Ga2Te5 in I4/m, No. 87 was studied in mTASK, where its harmonic average of the effective mass of holes over crystal directions equals 0.443 m_0.
Within PBEsol, KNaLiLaI6 in R3 (remark: doubtful) is found to have a harmonic average of the effective mass of holes over crystal directions of 1.617 m_0.
Mg2AlGa3O8 in R-3m, No. 166 was studied in r2SCAN, where its harmonic average of the effective mass of holes over crystal directions equals 1.425 m_0, its G_VRH equals 90.69 GPa, its aggregate Young's modulus Y (VRH) equals 234.9 GPa, its energy relative to the composition-weighted average of MgAl2O4 and MgGa2O4 in their Fd-3m forms equals 6.284 meV/atom, its Poisson's ratio (Voigt–Reuss–Hill average) equals 0.295 and its vL (polycrystal) equals 8.044 km s⁻¹.
Mg3CdTi4N8 in P1, No. 1 was studied in r2SCAN, where its harmonic average of the effective mass of holes over crystal directions equals 0.958 m_0.
Within r2SCAN, ZrHf2Se6 in P-31m, No. 162 is found to have a harmonic average of the effective mass of holes over crystal directions of 0.546 m_0.
Within r2SCAN+rVV10, Cs2CuMnI5Cl in Fmm2, No. 42 (remark: doubtful) is found to have a harmonic average of the effective mass of holes over crystal directions of 0.589 m_0 and a largest atomic spin magnetic moment of 4.227 Bohr magnetons.
Within r2SCAN+SOC, Zn3STe2 in Imm2 is found to have a harmonic average of the effective mass of holes over crystal directions of 0.243 m_0.
Within r2SCAN, Sc2In2AlGa2N7 in Cm, No. 8 (remark: doubtful) is found to have a harmonic average of the effective mass of holes over crystal directions of 0.930 m_0.